Formula & Symmetry & Functional & Shear modulus [GPa] & Young's modulus [GPa] & Poisson ratio & Density [g/cm³] & Hydrostatic bulk modulus [GPa] & Universal anisotropy index \\
\hline
Na2TeO3 & P21/c, #14 & r2SCAN & 26.0 & 64.1 & 0.23 & 4.26 & 39.7 & 0.27 \\
C16H28Cl2N4PdS2 & P-1, #2 & r2SCAN+rVV10 & 4.7 & 12.4 & 0.32 & 1.65 & 11.1 & 4.9 \\
Sr2OTe & Cmcm, #63 & r2SCAN+rVV10 & 23.7 & 60.6 & 0.28 & 4.72 & 44.6 & 0.95 \\
Mg3Zn8Al & R3m & r2SCAN & 24.3 & 65.7 & 0.36 & 5.44 & 75.8 & 0.58 \\